formula & system & functional & remark & result \\
\hline
HexSH adsorbed on amorphous SiO2 with 4.1 Si-CH3 per nm² & coverage 0.69 per nm², intact & RPBE-D3//r2SCAN+rVV10 & not checked against measurements; one small patch, and a learned potential made the glass & adsorption energy, defined as E(adsorbate/surface) − E(surface) − E(free adsorbate) -0.65 eV \\
Sc(N(CH3)2)3 adsorbed on Sc/Si-terminated ScSi(010) (axes c < a < b) & - & optB88-vdW//rev-vdW-DF2 & the same calculation in rev-vdW-DF2 missed its lab check on binding energies; the program warned about an electronic state & ΔG of adsorption at 200 °C and a pressure of 10 Pa, harmonic adsorbate model -2.50 eV; ΔG of adsorption at 300 °C and a pressure of 10 Pa, harmonic adsorbate model -2.18 eV; ΔG of adsorption at 400 °C and a pressure of 10 Pa, harmonic adsorbate model -1.87 eV \\
In-Ga-Zn oxide (amorphous, 10:1:1 metal atomic ratio) & In atom (neighbours O at 2.01, 2.05, 2.08, 2.26 and 2.34 Å; nearest metal In at 3.27 Å; 2.51 Å from the defect) at an O vacancy (charge +2; the missing O was bonded to 3 In and 1 Zn; nearest metals In at 2.5 Å, In at 2.5 Å, In at 2.6 Å, Zn at 2.7 Å and In at 3.3 Å) & LAK ΔSCF on r2SCAN geometries & not checked against measurements; a learned potential made the glass; without the cell's charged background, about 0.2 eV higher per unit of positive charge & In 3d XPS binding energy shift vs. the mean over In atoms in the defect-free film 0.18 eV \\
Pd grown pseudomorphically on Ta(100) & - & r2SCAN+rVV10 & this method missed its lab check on wetting & E$_b$(1 ML) = (E$_{slab}$ + N E$_{atom}$ − E$_{ML}$/slab)/N 5.83 eV; energy per atom for the first ML to go subsurface, under the outermost substrate layer 1.76 eV \\